{"compound": "amorphous In-Ga oxide (In:Ga = 1:1)", "system": "O atom (bonded to 2 In and 2 Ga at 1.93 to 2.39 Å), defect-free, quenched sample 6", "method": "r²SCAN with semicore states", "remark": "such values missed their lab check; a learned potential made the glass", "C_Q(¹⁷O) [MHz]": -2.93}
{"compound": "amorphous multicomponent oxide with In, Ga and Zn cations in a mole ratio of 3:2:1", "system": "O atom (bonded to 2 In and 1 Zn at 1.98 to 2.12 Å), quenched sample no. 5, free of defects", "method": "LAK on r²SCAN geometries", "remark": "such values missed their lab check; a learned potential made the glass", "C_Q(¹⁷O) [MHz]": -3.53}
{"compound": "amorphous Ga-Zn oxide (Ga:Zn = 2:1)", "system": "O atom (bonded to 2 Ga and 1 Zn at 1.82 to 1.98 Å) (the lower in coupling of 2 such), defect-free, quenched sample 8", "method": "r²SCAN with semicore states", "remark": "such values missed their lab check; a learned potential made the glass", "C_Q(¹⁷O) [MHz]": 5.29}
{"compound": "a-InGaO (In:Ga = 1:5)", "system": "O atom (bonded to 1 In and 2 Ga; 2.55 Å from the defect) at interstitial H (charge -1; as H on metal; nearest metals Ga at 1.6 Å, In at 2.1 Å, Ga at 3.0 Å, Ga at 3.0 Å and Ga at 3.3 Å)", "method": "LAK on r²SCAN geometries", "remark": "such values missed their lab check; a learned potential made the glass; usually not the lowest form at this charge", "C_Q(¹⁷O) [MHz]": 4.70}
{"compound": "amorphous In-Ga-Zn oxide (In:Ga:Zn = 1:4:1)", "system": "O atom (bonded to 3 Ga; 2.78 Å from the defect) at an O vacancy (charge +2; the missing O was bonded to 2 Ga and 1 Zn; nearest metals Ga at 2.2 Å, Zn at 2.5 Å, Ga at 2.9 Å, Ga at 3.0 Å and Ga at 3.2 Å)", "method": "r2SCAN", "remark": "such values missed their lab check; a learned potential made the glass; includes a lasting rearrangement of the glass", "C_Q(¹⁷O) [MHz]": 6.67, "quadrupole asymmetry parameter η": 0.42}
{"compound": "amorphous InGaZnO4 (cooled at 3 K/ps)", "system": "O atom (bonded to 2 In, 1 Ga and 1 Zn; to 2 In and 1 Ga without the defect; 2.99 Å from the defect) at an O vacancy holding two H (charge 0; as two H on metals; the missing O was bonded to 2 In and 2 Zn; nearest metals In at 2.0 Å, Zn at 2.0 Å, Zn at 2.2 Å, In at 2.7 Å and Ga at 3.3 Å)", "method": "r2SCAN", "remark": "such values missed their lab check; a learned potential made the glass", "C_Q(¹⁷O) [MHz]": -2.58, "quadrupole asymmetry parameter η": 0.47}
{"compound": "amorphous Ga-Zn oxide (Ga:Zn = 1:2)", "system": "O atom (neighbours Zn at 1.91 Å (which has 4 O), Zn at 1.96 Å (3 O), Zn at 2.00 Å (4 O), Zn at 2.14 Å (4 O); 2.91 Å from the defect) at an O vacancy (charge +2; the missing O was bonded to 3 Zn; nearest metals Zn at 1.8 Å, Zn at 1.9 Å, Ga at 3.0 Å, Ga at 3.1 Å and Ga at 3.2 Å)", "method": "LAK on r²SCAN geometries", "remark": "such values missed their lab check; a learned potential made the glass; includes a lasting rearrangement of the glass", "C_Q(¹⁷O) [MHz]": -3.23, "quadrupole asymmetry parameter η": 0.76}
{"compound": "a-InGaO (In:Ga = 1:2)", "system": "O atom (bonded to 1 In and 2 Ga at 1.82 to 2.09 Å), quenched sample no. 5, free of defects", "method": "r²SCAN with semicore states", "remark": "such values missed their lab check; a learned potential made the glass", "C_Q(¹⁷O) [MHz]": 3.75}
{"compound": "a-InZnO (In:Zn = 2:1)", "system": "O atom (bonded to 2 In and 1 Zn; 2.10 Å from the defect) at interstitial H (charge -1; as a hydroxyl; nearest metals Zn at 2.4 Å, Zn at 2.5 Å, Zn at 2.5 Å, Zn at 2.6 Å and In at 3.0 Å)", "method": "HSE06 on r²SCAN geometries", "remark": "such values missed their lab check; a learned potential made the glass; it may ionize in a larger cell; metals trap two of the electrons, and in HSE06 such forms are almost never as stable as charge +1", "C_Q(¹⁷O) [MHz]": 4.48}
{"compound": "amorphous Ga-Zn oxide (Ga:Zn = 1:5)", "system": "O atom (bonded to 1 Ga and 3 Zn; 3.29 Å from the defect) at an O vacancy (charge +2; the missing O was bonded to 1 Ga and 2 Zn; nearest metals Zn at 2.0 Å, Zn at 2.7 Å, Ga at 2.7 Å, Zn at 2.8 Å and Zn at 3.0 Å)", "method": "LAK on r²SCAN geometries", "remark": "such values missed their lab check; a learned potential made the glass; includes a lasting rearrangement of the glass; the sign means little, as η is near 1", "C_Q(¹⁷O) [MHz]": -2.10}
{"compound": "amorphous In-Zn oxide (In:Zn = 1:1)", "system": "O atom (bonded to 1 In and 3 Zn; 3.20 Å from the defect) at an O vacancy holding one H (charge -1; as H on metal; the missing O was bonded to 1 In and 2 Zn; nearest metals Zn at 1.7 Å, Zn at 1.9 Å, In at 2.1 Å, Zn at 3.3 Å and Zn at 3.5 Å)", "method": "r2SCAN", "remark": "such values missed their lab check; a learned potential made the glass; it may ionize in a larger cell; metals trap two of the electrons, and in HSE06 such forms are almost never as stable as charge +1; the sign means little, as η is near 1", "C_Q(¹⁷O) [MHz]": 2.00, "quadrupole asymmetry parameter η": 0.95}
{"compound": "amorphous Ga2O3", "system": "O atom (bonded to 3 Ga; to 2 Ga without the defect; 2.69 Å from the defect) at an O vacancy holding two H (charge 0; as two H on metals; the missing O was bonded to 3 Ga; nearest metals Ga at 1.7 Å, Ga at 2.1 Å, Ga at 2.9 Å, Ga at 3.2 Å and Ga at 3.5 Å)", "method": "r2SCAN", "remark": "such values missed their lab check; a learned potential made the glass", "C_Q(¹⁷O) [MHz]": 4.52, "quadrupole asymmetry parameter η": 0.58}